Simulation summary

According to rVV10, SnPbSi2S6 (P312, #149) has a lowest optical phonon at the zone centre (negative if imaginary) of 30.56 cm⁻¹.